First-principles data

formula	symmetry	case	theory	remark	result
InAlB2N4	Pm	-	r2SCAN	-	hole mass (harmonic mean over directions) 0.636 m_e
KNa2LiO2	I4mm	-	PBEsol	-	theoretical band gap 1.69 eV
W4CS	I-4m2	-	PET-MAD-S 1.6 (machine-learned potential)	-	formation energy 0.55 eV per atom
Z-phase CrNNb	-	biaxial ε∥ = -0.5%, (001) plane	PET-MAD-S 1.6 (machine-learned potential)	without LO-TO splitting	highest zone-center phonon 626 cm⁻¹